Calculated properties

Q: What does LDA give for Mg2SO (Cmmm) (remark: without LO-TO splitting)?
A: The highest phonon wavenumber at q = 0 (without LO–TO splitting) is 557 cm-1.

Q: What does SCAN give for BaMgSe2 (P63/mmc)?
A: The ΔE_f is -1.77 eV atom⁻¹.

Q: What does MS0 give for CTi6 (P-31m, No. 162)?
A: The DOS near E_F (about ±0.2 eV) is 0.622 states/eV per atom.

Task: estimate the PBEsol result for Ni6Te3Se (R3).
Answer: elastic constant C33 183.6 GPa, elastic constant C44 43.15 GPa, Poisson's ratio (Voigt–Reuss–Hill average) 0.320, longitudinal wave velocity of the polycrystalline aggregate 4.580 km/s, transverse elastic wave velocity in the polycrystal 2.358 km/s and Θ_D (elastic) 309.3 K

Task: estimate the r2SCAN result for Cu4InZr (F-43m, No. 216) (remark: without LO-TO splitting).
Answer: highest phonon wavenumber at q = 0 (without LO–TO splitting) 300 cm-1

Q: What does HSE12s+SOC give for Al5As2BiSe3 (Pmm2, No. 25)?
A: The electron effective mass is 0.36 m_0.

Q: What does PBEsol give for CGa4N2O (I-42m, No. 121)?
A: The calculated direct band gap is 1.651 eV.

Experimentally, FeIr3 (chengdeite, Pm-3m) has a density of 19.3 g/cm³ (X-ray density).
Task: estimate the PBEsol result for FeIr3 (P4/mmm).
Answer: cell length a 3.769 Å, c lattice constant 3.763 Å, ρ_calc 19.65 g/cm³, average nearest-neighbor distance ⟨d_NN⟩ 2.663 Å, smallest first-neighbour distance of iron 2.663 Å and longest Fe–X distance (X = first-shell neighbor) 2.665 Å

Q: What does PET-MAD-S 1.6+D3(BJ) (machine-learned potential) give for Mg2VN3 (C2/c)?
A: The atomic volume is 11.0 Å^3/atom.

Task: estimate the LDA result for AlH3Rb3Sb3Sc2 (R3, No. 146).
Answer: atomic volume 27.3 Å^3/atom

Q: What does BEEF-vdW give for STeY2 (P6_3/mmc, No. 194)?
A: The DOS near E_F (about ±0.2 eV) is 0.296 states/eV per atom.

Task: estimate the r2SCAN+rVV10 result for C4Hg4N7P (P1, No. 1).
Answer: electron effective mass 0.76 m_0

Q: What does r2SCAN give for NiTi2 (I4/mmm, No. 139) (on the lattice of Ti2Pd)?
A: The average nearest-neighbor distance ⟨d_NN⟩ is 2.690 Å and the mean bond length between the Ni site and its 8 nearest neighbours is 2.690 Å.

Q: What does PET-OMat-S (machine-learned potential) give for B2NbTa (Pmc2_1, No. 26)?
A: The ΔE_f is -0.79 eV atom⁻¹.

Task: estimate the PET-MAD-S 1.6 (machine-learned potential) result for matlockite-type BaFCl (P4/nmm) (remark: without LO-TO splitting).
Answer: highest phonon wavenumber at q = 0 (without LO–TO splitting) 278 cm-1

Task: estimate the MS-PBEl result for PdCuS2 (Pmna).
Answer: DOS near E_F (about ±0.2 eV) 0.283 states/eV per atom